DFT results

When the aqueous conversion of [La(NH3)(OH)(H2O)7]²⁺ (tricapped trigonal prismatic, singlet) to [La(NH3)(OH)(H2O)6]²⁺ (square antiprismatic, singlet) (H₂O(l) used to balance the equation) is calculated with LC-ωPBE-D3(BJ)/SMD//B3LYP-D4 with no outer waters (remark: not checked against measurements), the standard Gibbs free energy change at 25 °C is -13.6 kJ/mol.
When cyclo[CH2CH2CHCHCH] adsorbed on Si-terminated C49-TiSi2(021) (axes a < c < b) is calculated with rev-vdW-DF2, the d_min(C–Si), adsorbate C to surface Si is 1.93 Å and the longest C-C bond length in the adsorbate is 1.55 Å.
We ran RPBE-D3//r2SCAN+rVV10 on AlMe3 adsorbed on fluorinated wurtzite ZnO(10-10), with 11.9 F per nm² (molecular adsorbate, areal density 0.75 nm⁻²) (remark: not checked against measurements; counts from the monomer, though the vapour can be largely dimers; the surface is metastable, as it has a lower form; a bond of the surface opens) and found that its adsorption energy (negative if bound) is -1.45 eV.
When the Langmuir–Hinshelwood step cyclo[CCCH2CH2CHCHCH2CH2](a) + O(a) → cyclo[CCCH2CH2CHCHCH2CH](a) + OH(a) over Ru(0001) is calculated with r2SCAN+rVV10//rev-vdW-DF2 (remark: the same calculation in rev-vdW-DF2 missed its lab check), the activation energy relative to the separately adsorbed reactants is 1.58 eV.
We ran HSE06 ΔSCF on r2SCAN geometries on an O atom (neighbours Zn at 1.95 Å (which has 5 O), In at 2.05 Å (5 O), In at 2.05 Å (5 O); 2.61 Å from the defect) at an O vacancy holding one H (charge +1; as H on metal; the missing O was bonded to 3 In; nearest metals In at 2.0 Å, In at 2.3 Å, In at 2.5 Å, Zn at 3.6 Å and In at 3.7 Å) in amorphous mixed oxide of indium, gallium and zinc in the atomic proportions 3:1:2 (remark: not checked against measurements; a learned potential made the glass; without the cell's charged background, about 0.2 eV higher per unit of positive charge) and found that its O 1s BE shift vs. mean O BE of the defect-free film is -0.87 eV.
When polar orthorhombic (Pca21) ZrO2 ((011) film, εxx = εyy = +2%) is calculated with HSE06 on r2SCAN+rVV10 geometries (remark: not checked against measurements), the calculated electronic band gap is 5.47 eV.
When subsurface H interstitial in Cu(110) (1.8 hydrogen atoms per nm², in the most stable of the sites lying 2.15 to 4.3 Å under the surface) is calculated with rev-vdW-DF2 (remark: this method missed its lab check on pure metals), the reaction energy ΔE for 1/2 H2(g) → absorbed H (ΔE < 0 exothermic) is 0.52 eV and the energy with respect to surface-adsorbed H is 0.60 eV.
We ran B3LYP-D4/C-PCM on Si(OSiH3)F2-OSiH3 + NH4⁺/F⁻ (aqueous Si–O cleavage, SiO2 cluster model) (associative mechanism, 3 additional explicit waters, preformed etchant complex at 1 mol/L) (remark: this method missed its lab check) and found that its rise in G at 25 °C evaluated between the same two points as the ωB97M-V barrier is 50.6 kJ/mol.
When the gas-phase dissociative electron attachment e⁻ + SbH(NHMe)2 → Sb(NHMe)2 + H⁻ is calculated with B2GP-PLYP-D3(BJ)//ωB97X-D3(BJ) (remark: not checked against measurements), the minimum energy thermochemically required for the reaction at 0 K is 2.15 eV.
When the gas-phase dissociative electron attachment e⁻ + As(tBu) → As⁻ + tBu is calculated with ωB97M-V//ωB97X-D3(BJ) (remark: not checked against measurements), the minimum energy thermochemically required for the reaction at 0 K is 1.27 eV.
When an O atom (bonded to 3 In and 1 Zn; 3.08 Å from the defect) at an O vacancy holding one H (charge +1; as H on metal; the missing O was bonded to 1 In and 2 Zn; nearest metals Zn at 1.8 Å, In at 2.2 Å, Zn at 2.3 Å, In at 2.8 Å and Ga at 3.1 Å) in melt-quenched amorphous InGaZnO4 (quench rate 270 K/ps) is calculated with HSE06 on r2SCAN geometries (remark: such values missed their lab check; a learned potential made the glass; includes a lasting rearrangement of the glass; the sign means little, as η is near 1), the ¹⁷O quadrupole coupling C_Q (eQV_zz/h) is -2.08 MHz.
We ran harmonic transition-state theory on r2SCAN+rVV10//rev-vdW-DF2 on the reaction CH3OH* → CH3* + OH* on Mo/N-terminated β-Mo2N(001) (remark: the same calculation in rev-vdW-DF2 missed its lab check on barriers; may include the slab's own magnetism) and found that its decadic logarithm of the forward rate coefficient in s⁻¹ at 200 °C is 1.3, its decadic logarithm of the forward rate coefficient in s⁻¹ at 300 °C is 3.4, its decadic logarithm of the forward rate coefficient in s⁻¹ at 400 °C is 4.8, its 300 °C reverse rate constant per site at unit coverages, log10(k/s⁻¹) is -7.0 and its log10 γ at 300 °C, γ = reaction probability per gas-surface collision is -3.7.
We ran DFT (r2SCAN) on a F_i center in nickel monosilicide in Pnma (in equilibrium with HF and H2 at 1 bar each, compound phases excluded) (remark: not checked against measurements) and found that its log10 of the fluorine solubility (atoms per host atom) at 100 °C is -49.4, its log10 of the fluorine solubility (atoms per host atom) at 400 °C is -29.3 and its log10 of the fluorine solubility (atoms per host atom) at 800 °C is -19.9.
We ran hybrid DFT (HSE06) on a regular O atom (as a self-trapping site) near the interface of amorphous HfO2 on amorphous In3GaZn2O8 (layer: amorphous HfO2, distance from interface 2: 6.2 Å, bonded atoms: 2 Hf) (remark: one site in one model) and found that its total spin magnetic moment (q = +2) is 0.00 μ_B.
We ran RPBE//rev-vdW-DF2 on WAl5 in P6322 (remark: not checked against measurements) and found that its temperature-dependent free energy of formation evaluated at 200 °C in the harmonic approximation is -0.126 eV atom⁻¹, its temperature-dependent free energy of formation evaluated at 300 °C in the harmonic approximation is -0.122 eV atom⁻¹ and its temperature-dependent free energy of formation evaluated at 400 °C in the harmonic approximation is -0.117 eV atom⁻¹.
When the bound P–vacancy pair, with the vacancy on the Al site, in nickel monoaluminide in Pm-3m is calculated with PBEsol on rescaled r2SCAN geometries (remark: not checked against measurements; the lone vacancy reconstructs, with one Ni atom moved from its own site to a site of Al), the common logarithm of the vacancy content per matrix atom that puts half of the P in P–vacancy complexes at 100 °C is -69.8, the common logarithm of the vacancy content per matrix atom that puts half of the P in P–vacancy complexes at 400 °C is -38.1 and the common logarithm of the vacancy content per matrix atom that puts half of the P in P–vacancy complexes at 800 °C is -23.4.
When Cd on Al's site in wurtzite AlN in P63mc (net spin 1 μB at charge 0 and 0 μB at charge -1) is calculated with hybrid DFT (HSE06) (remark: such values missed their lab check), the PL FWHM (0 K, electron capture, initial charge 0) is 0.47 eV.
When N on As's site in zinc-blende GaAs in F-43m (charge 0, Td symmetry, local vibrational mode: the only one, 3-fold degenerate) is calculated with DFT (r2SCAN), the wave number within the harmonic approximation is 448 cm-1, the harmonic wavenumber for a supercell of 64 lattice sites with single-k-point sampling is 451 cm-1 and the harmonic wavenumber after ¹⁴N → ¹⁵N isotopic substitution at the defect N atom is 434 cm-1.
We ran transition-state theory on rev-vdW-DF2//r2SCAN+rVV10 on the reaction GeH4(g) → GeH3* + H* (dissociative adsorption; GeH3 goes to the Ge rest atom and H to the Ge adatom) at an adatom and the nearest rest atom (bare Ge and bare Ge) on clean Ge(111)-2×2 with adatoms (1.66 nm² cell) (remark: r2SCAN+rVV10 missed its lab check on barriers) and found that its log₁₀ of the rate of crossing the barrier from the gas, per free site, in s⁻¹, at p = 1 Torr and T = 300 °C is -3.4, its log₁₀ of the rate of crossing the barrier from the gas, per free site, in s⁻¹, at p = 1 Torr and T = 400 °C is -2.5, its log₁₀ of the rate of crossing the barrier from the gas, per free site, in s⁻¹, at p = 1 Torr and T = 500 °C is -1.8, its log10(k/s⁻¹) from the adsorbed state at 300 °C is 3.3, its log10(k/s⁻¹) from the adsorbed state at 400 °C is 4.4 and its log10(k/s⁻¹) from the adsorbed state at 500 °C is 5.2.
When wz-AlN:Ca,Hf with 16.7% Ca and 16.7% Hf as percentages of all cation sites (film orientation (0001), +2% biaxial strain, single quasi-random Al32Ca8Hf8N48 supercell, mono-domain) is calculated with r2SCAN+rVV10 (remark: this method missed its lab check), the d33,f along the film normal is 11.85 pm/V.
We ran ωB97M-V/SMD//B3LYP-D4 on aqueous Si–Ge hydrolysis (cluster: Si(GeH3)(OH)2-GeH3, model for: SiGe, reagent: H2O, assisting species: HF) (3 additional explicit water molecules, 1 M etchant, direct pathway without adduct formation) (remark: this method missed its lab check; ωB97M-V's barriers for Ge and SiGe are far above those from measured etch rates) and found that its gas-phase electronic term ΔE‡_gas of the Gibbs energy of activation at 25 °C is 32.4 kJ/mol, its continuum solvation correction ΔΔG_solv to the free-energy barrier at 25 °C is -8.5 kJ/mol, its vibrational zero-point term in the activation Gibbs energy at T = 25 °C is 4.6 kJ/mol, its ΔH‡_thermal (25 °C, excl. ZPE) is -3.9 kJ/mol and its entropy term (-TΔS) of the free energy barrier at 25 °C is 61.2 kJ/mol.
We ran DFT (r2SCAN) on an O atom (bonded to 1 Ga and 2 Zn; 3.91 Å from the defect) at an O vacancy (charge +2; the missing O was bonded to 1 Ga and 2 Zn; nearest metals Zn at 2.0 Å, Ga at 2.0 Å, Zn at 2.5 Å, Zn at 3.2 Å and Ga at 3.2 Å) in amorphous Ga-Zn-O with Ga:Zn = 1:5 (remark: not checked against measurements; a learned potential made the glass; without the cell's charged background, about 0.2 eV higher per unit of positive charge; with the core hole its sign may differ) and found that its initial-state chemical shift of the O 1s binding energy from its mean in the defect-free film is 0.06 eV and its initial-state ΔBE(O 1s) vs. the same atom without the defect is 0.04 eV.
When CH3O adlayer on the Si-terminated Mo3Si (110) facet (surface cell area 1.35 nm²) is calculated with rev-vdW-DF2, the surface work function at 0.7 adsorbates/nm² is 4.63 eV, the mean Bader partial charge summed over each adsorbate, at 0.7 adsorbates per square nanometer is -0.80 e, the surface work function at 3.0 adsorbates/nm² is 3.97 eV, the mean Bader partial charge summed over each adsorbate, at 3.0 adsorbates per square nanometer is -0.80 e, the surface work function at 5.9 adsorbates/nm² is 3.63 eV and the mean Bader partial charge summed over each adsorbate, at 5.9 adsorbates per square nanometer is -0.80 e.
When HCl* on γ-TiAl(110) with Al termination is calculated with detailed balance with unit sticking on rev-vdW-DF2 (remark: this method missed its lab check on binding energies), the log10 of the desorption rate constant in s⁻¹ at 200 °C is 11.6, the log10 of the desorption rate constant in s⁻¹ at 300 °C is 11.9 and the log10 of the desorption rate constant in s⁻¹ at 400 °C is 12.1.